- AuIrS2 (P2/c): r2SCAN shifted to the HSE06 gap calculated absorption onset relative to the band gap 0.04 eV, E_onset (direct absorption, α = 10/μm) 2.16 eV, direct absorption coefficient at 589 nm 8.1 per μm, photovoltaic efficiency limit of a 0.5 μm film from direct optical transitions 30.1 %
- Sr2TeS (P4/mmm): r2SCAN+rVV10 shifted to the HSE06 gap calculated absorption onset relative to the band gap 0.28 eV, E_onset (direct absorption, α = 10/μm) 3.51 eV, direct absorption coefficient at 589 nm 0.00 per μm, photovoltaic efficiency limit of a 0.5 μm film from direct optical transitions 5.2 %
- CsRbOsF6 (P312): r2SCAN shifted to the HSE06 gap calculated absorption onset relative to the band gap 4.45 eV, E_onset (direct absorption, α = 10/μm) 7.06 eV, direct absorption coefficient at 589 nm 0.00 per μm, photovoltaic efficiency limit of a 0.5 μm film from direct optical transitions 0.9 %
- ThNbN3 (Cmcm): r2SCAN shifted to the HSE06 gap calculated absorption onset relative to the band gap 0.55 eV, E_onset (direct absorption, α = 10/μm) 3.17 eV, direct absorption coefficient at 589 nm 0.086 per μm, photovoltaic efficiency limit of a 0.5 μm film from direct optical transitions 11.0 %
- RbKMoS4 (P21/m): r2SCAN+rVV10 shifted to the HSE06 gap calculated absorption onset relative to the band gap 0.08 eV, E_onset (direct absorption, α = 10/μm) 2.69 eV, direct absorption coefficient at 589 nm 0.00 per μm, photovoltaic efficiency limit of a 0.5 μm film from direct optical transitions 13.5 %
- Tl2CdGeBr6 (R3): r2SCAN+rVV10 shifted to the HSE06 gap calculated absorption onset relative to the band gap 0.62 eV, E_onset (direct absorption, α = 10/μm) 3.04 eV, direct absorption coefficient at 589 nm 0.00 per μm, photovoltaic efficiency limit of a 0.5 μm film from direct optical transitions 3.5 %
- Cu2FeCrO4 (P-3m1): r2SCAN+U shifted to the HSE06 gap calculated absorption onset relative to the band gap 0.01 eV, E_onset (direct absorption, α = 10/μm) 2.58 eV, direct absorption coefficient at 589 nm 5.4 per μm, photovoltaic efficiency limit of a 0.5 μm film from direct optical transitions 27.4 %
- Cu3TaTeS3 (R3m): r2SCAN shifted to the HSE06 gap calculated absorption onset relative to the band gap 0.63 eV, E_onset (direct absorption, α = 10/μm) 3.17 eV, direct absorption coefficient at 589 nm 0.00 per μm, photovoltaic efficiency limit of a 0.5 μm film from direct optical transitions 2.9 %